interstitial C near the SiO<sub>2</sub>/4H-SiC interfaces on both polar faces (interface 2, 4H-SiC (000-1) (C face)/amorphous SiO<sub>2</sub>, d = 4.5 Å into the SiO<sub>2</sub>, in the +2 charge state bonded to 1 O + 1 Si, in the -2 charge state to 1 O + 2 Si) was studied in HISS (remark: one site in one model; includes a wider rearrangement of the stack; the same calculation in HSE06 missed its lab check), where its transition level above valence band of 4H-SiC (+1/0) equals 0.67 eV.
Within TASK, an extra carbon atom in an interstitial position near the Al<sub>2</sub>O<sub>3</sub>/SiC(0001) boundary (4H polytype) (0.5 Å from interface 2 on the amorphous Al<sub>2</sub>O<sub>3</sub> side, C face (000-1) of 4H-SiC, q = +2: 1 C + 3 Si bonds, q = -4: 2 Al + 1 C + 1 Si bonds) (remark: one site in one model; a metastable level in HSE06; includes a wider rearrangement of the stack; involves a charge that breaks a bond of the interface's own; not converged with the cell's size; the same calculation in HSE06 missed its lab check) is found to have a transition level above valence band of 4H-SiC (0/-1) of 1.66 eV and a transition level above valence band of 4H-SiC (-1/-2) of 0.32 eV.